First-principles data

AgPd2Sb, (110) slab, about 9 Å thick (on the ordered crystal's own axes), with Au for the outermost Ag
functional: GGA-PBEsol
mean distance to the nearest neighbour: 2.742 Å
height between the outermost atoms: 7.085 Å
distance from a replaced site to the nearest atom of the rest of the film: 2.801 Å

(110)-oriented PdBaP surface in I4_1md, 12.4 Å film
functional: r2SCAN meta-GGA
mean distance to the nearest neighbour: 2.669 Å
distance between the film's outermost nuclei: 11.03 Å
shortest distance between two atoms: 2.312 Å

(100)-oriented WTaN surface in P4/nmm, 6.1 Å film
functional: r2SCAN meta-GGA
mean distance to the nearest neighbour: 2.094 Å
distance between the film's outermost nuclei: 4.601 Å
shortest distance between two atoms: 1.990 Å

(100)-oriented Zn3Ag2Au6 surface in C2/m, 9.2 Å film
functional: r2SCAN meta-GGA
mean distance to the nearest neighbour: 2.677 Å
distance between the film's outermost nuclei: 8.172 Å
shortest distance between two atoms: 2.559 Å

(11-20)-oriented Bi2HgRb2Cs2 surface in R-3m, 12.7 Å film
functional: HSE06 hybrid DFT
mean distance to the nearest neighbour: 3.342 Å
distance between the film's outermost nuclei: 10.06 Å
shortest distance between two atoms: 2.756 Å

(11-20)-oriented Ni2HfAs2 surface in P-3m1, 3.9 Å film
functional: r2SCAN meta-GGA
mean distance to the nearest neighbour: 2.379 Å
distance between the film's outermost nuclei: 2.519 Å
shortest distance between two atoms: 2.321 Å

In3GaPAs3 in Cm, (010) surface, 4.2 Å film
functional: HSE06 hybrid DFT
mean distance to the nearest neighbour: 2.464 Å
distance between the film's outermost nuclei: 2.990 Å
shortest distance between two atoms: 2.339 Å

In2AlF6 in C2/m, (010) surface, 10.8 Å film
functional: r2SCAN meta-GGA
mean distance to the nearest neighbour: 1.873 Å
distance between the film's outermost nuclei: 9.556 Å
shortest distance between two atoms: 1.787 Å